DFT results

At the rev-vdW-DF2//r2SCAN+rVV10 level, the reaction C-H* + RuO4 → C-(RuO4·H)* at a full inhibitor layer of butanoic acid (bound by nPrCOOH + OH* → C4H7O2* + H2O; 0.7 per nm²) on methylated amorphous SiO2 (a model of SiOCH), with 2.8 Si-CH3 and 1.4 OH per nm² (1.45 nm² cell) (remark: not checked against measurements; one patch of a glass that a learned potential made; the slab may have a lower form) shows a transition-state energy (relative to the separated reactants) of 0.90 eV, an activation barrier (from the adsorbed state) of 1.16 eV, a shift of the transition-state energy by the inhibitor (inhibited less uninhibited surface, each at its best site) of 0.07 eV and a reaction energy (from the separated reactants to the adsorbed products) of -0.61 eV. According to optB88-vdW//r2SCAN+rVV10, the reaction Ru(tmm)(CO)3 → C7H5O3Ru* + H* (by C-H scission; Ru(tmm)(CO)3 = tricarbonyl(trimethylenemethane)ruthenium) at a full inhibitor layer of (dimethylamino)trimethylsilane (bound by SiMe3(NMe2) → SiC5H14N* + ½ H2; 2.0 per nm²), less one molecule per cell, on clean W(110) surface (1.48 nm² periodic slab model) (remark: not checked against measurements) has a transition-state energy (relative to the separated reactants) of -4.03 eV, an activation barrier (from the adsorbed state) of 0.56 eV, a shift of the transition-state energy by the inhibitor (inhibited less uninhibited surface, each at its best site) of 0.56 eV and a reaction energy (from the separated reactants to the adsorbed products) of -5.00 eV. At the RPBE//r2SCAN+rVV10 level, the ligand transfer O* + NbF5 → O-NbF4* + F*, which hands F to a top Al atom (originally bonded to 3 O) on amorphous Al<sub>2</sub>O<sub>3</sub> at zero adsorbate coverage (in-plane supercell area: 1.11 nm2) (remark: not checked against measurements; a higher saddle may lie on the way; one patch of a glass that a learned potential made) shows a transition-state energy (relative to the separated reactants) of -1.41 eV and a reverse barrier of -0.10 eV. At the rev-vdW-DF2//r2SCAN+rVV10 level, the reaction Ru(C6H6)(chd) → Ru(C6H6)* + chd (Ru(C6H6)(chd) = (benzene)(1,3-cyclohexadiene)ruthenium) at a full inhibitor layer of acetylacetone (enol) (bound by Hacac + NH2* → C5H7O2* + NH3; 3.4 per nm²) on a-Si<sub>3</sub>N<sub>4</sub> with 4.3 NH<sub>2</sub>/nm² and 4.3 NH/nm² (1.16 nm² periodic slab model) (remark: not checked against measurements; a structure isn't fully relaxed; from a constrained structure, not a true saddle; its edge-sharing tetrahedra may be unusually reactive; one patch of a glass that a learned potential made; other bonds change too; the slab has a lower form) shows a transition-state energy (relative to the separated reactants) of 6.81 eV, an activation barrier (from the adsorbed state) of 7.35 eV and a shift of the transition-state energy by the inhibitor (inhibited less uninhibited surface, each at its best site) of 5.00 eV. According to r2SCAN+rVV10, the reaction [C5H5N]* + Ru(chd)(CO)3 → [C5H5N]Ru(chd)(CO)2* + CO (Ru(chd)(CO)3 = tricarbonyl(1,3-cyclohexadiene)ruthenium) at a full inhibitor layer of pyridine (bound by pyridine → pyridine*; 2.5 per nm²) on bare Ru(0001) (1.57 nm² cell) (remark: not checked against measurements) has a transition-state energy (relative to the separated reactants) of 0.89 eV, an activation barrier (from the adsorbed state) of 1.61 eV, a reaction energy (from the separated reactants to the adsorbed products) of 0.54 eV and a reaction energy (from the separated reactants to the separated products) of 0.63 eV. At the rev-vdW-DF2//r2SCAN+rVV10 level, the reaction MoO2Cl2 → MoO2Cl* + Cl* at a full inhibitor layer of aniline (bound by aniline → C6H6N* + ½ H2; 2.6 per nm²), less one molecule per cell, on clean Mo(110) surface (1.54 nm² periodic slab model) (remark: not checked against measurements) shows a transition-state energy (relative to the separated reactants) of -4.96 eV, an activation barrier (from the adsorbed state) of 0.15 eV and a reaction energy (from the separated reactants to the adsorbed products) of -5.02 eV. At the optB88-vdW//r2SCAN+rVV10 level, the reaction Ru(EtCp)(dmpd) → Ru(dmpd)* + EtCp* (Ru(EtCp)(dmpd) = (2,4-dimethylpentadienyl)(ethylcyclopentadienyl)ruthenium) at a full inhibitor layer of butanal (bound by butanal → C4H7O* + ½ H2; 5.6 per nm²), less one molecule per cell, on pristine (100) surface of TiN (1.78 nm² periodic slab model) (remark: not checked against measurements; a structure isn't fully relaxed; a surface atom is drawn up, over an unknown barrier; from a constrained structure, not a true saddle; its electronic state is in doubt) shows a transition-state energy (relative to the separated reactants) of 5.93 eV, an activation barrier (from the adsorbed state) of 6.86 eV and a shift of the transition-state energy by the inhibitor (inhibited less uninhibited surface, each at its best site) of 5.74 eV.